compound; case; theory; r(Mo–O) of the reacting bond in the first reactant [angstrom]; Mayer bond order in reactant 1 of the Mo–O bond involved in the reaction; q_Hirshfeld(Mo) in the first reactant [e]; length of the aluminum–chlorine bond that reacts in the second reactant [angstrom]; Mayer's bond order for the reacting aluminum-chlorine bond in the second-listed reactant; aluminum partial charge in reactant 2 (Hirshfeld scheme) [e]
gas-phase ligand exchange MoO2(acac)2 + AlCl3 → MoO2(acac)Cl + Al(acac)Cl2; acac: acetylacetonate; ωB97X-D3(BJ); 2.00; 0.95; 0.93; 2.07; 1.27; 0.54